Calculated properties

When Cl at an interstitial site in amorphous InGaZnO4 formed by cooling at 3 K/ps (charge -1, as a chloride ion, with Cl bonded to Zn at 2.29 Å, Zn at 2.46 Å) is calculated with r²SCAN (remark: a learned potential made the glass), the highest harmonic wavenumber of the defect's atoms, with the host held is 258 cm-1 and the Bader charge of that Cl is -0.66 e.